HfN2O6F2 in P-3m1
functional: HSE06+D3
density: 4.314 g/cm³
mean distance to the nearest neighbour: 1.397 Å
lattice constant a: 5.029 Å
mean distance from the N site to its 4 nearest neighbours: 1.343 Å

Br in R-3m
functional: HSE06+D3
density: 3.302 g/cm³
mean distance to the nearest neighbour: 2.281 Å
lattice constant a: 4.337 Å
lattice constant c: 14.80 Å
mean distance from the Br site to its first shell of neighbours: 2.281 Å
measured: Br2 (solid, Cmce): density = 4.05 g/cm³ (solid)

HfWO5 in Amm2
functional: r²SCAN
density: 7.445 g/cm³
mean distance to the nearest neighbour: 1.904 Å
lattice constant a: 3.836 Å
lattice constant b: 3.832 Å
lattice constant c: 13.42 Å
mean distance from the Hf site to its 6 nearest neighbours: 2.102 Å

Sc2CoPd in P4/mmm
functional: r²SCAN
density: 6.330 g/cm³
mean distance to the nearest neighbour: 2.767 Å
lattice constant a: 3.221 Å
lattice constant c: 6.456 Å
mean distance from the Co site to its 8 nearest neighbours: 2.741 Å

Ca2CdZnSe4 in Amm2
functional: r²SCAN
density: 3.944 g/cm³
mean distance to the nearest neighbour: 2.613 Å
lattice constant a: 4.351 Å
lattice constant b: 8.735 Å
lattice constant c: 12.71 Å
mean distance from the Ca site to its 4 nearest neighbours: 2.813 Å

HfTiS2Se2 in P3m1
functional: r²SCAN+rVV10
density: 5.490 g/cm³
mean distance to the nearest neighbour: 2.526 Å
lattice constant a: 3.597 Å
lattice constant c: 24.21 Å
mean distance from the Hf site to its 6 nearest neighbours: 2.585 Å

Nb2BSb in P63/mmc
functional: r²SCAN
density: 8.008 g/cm³
mean distance to the nearest neighbour: 2.441 Å
lattice constant a: 3.436 Å
lattice constant c: 12.91 Å
mean distance from the Sb site to its 6 nearest neighbours: 2.862 Å

lithium aluminate in I-42d
functional: r²SCAN
density: 2.720 g/cm³
mean distance to the nearest neighbour: 1.822 Å
lattice constant a: 4.398 Å
lattice constant c: 8.323 Å
mean distance from the O site to its 4 nearest neighbours: 1.877 Å
measured: LiAlO2 (phase not stated): density = 2.55 g/cm³

HfAg in P4/nmm
functional: r²SCAN
density: 12.31 g/cm³
mean distance to the nearest neighbour: 2.879 Å
mean distance from Ag to its 9 nearest neighbours: 2.907 Å

Ba3SrAsBiO in Imm2
functional: HSE
density: 5.591 g/cm³
mean distance to the nearest neighbour: 2.929 Å
lattice constant a: 5.071 Å
lattice constant b: 5.125 Å
lattice constant c: 18.27 Å
mean distance from Sr to its nearest neighbour: 2.550 Å

AuCuIn2Se4 in I-4
functional: r²SCAN
density: 6.422 g/cm³
mean distance to the nearest neighbour: 2.495 Å
lattice constant a: 5.919 Å
lattice constant c: 11.90 Å
mean distance from the Se site to its 4 nearest neighbours: 2.570 Å

Ba3SnS4 in Pmm2, under 4 GPa
functional: r²SCAN
density: 4.896 g/cm³
mean distance to the nearest neighbour: 2.873 Å
shortest distance from Sn to its first shell of neighbours: 2.584 Å
longest distance from Sn to its first shell of neighbours: 2.738 Å
change in volume: -11.02 %